Computed values

At the GGA-PBE level, VN (P-6m2) (on the lattice of TaN) (remark: without LO-TO splitting) shows a top zone-centre optical mode of 370 cm^-1.
At the LDA level, Ti₂N₂IBr (Pmm2, No. 25) (remark: without LO-TO splitting) shows a top zone-centre optical mode of 659 cm^-1.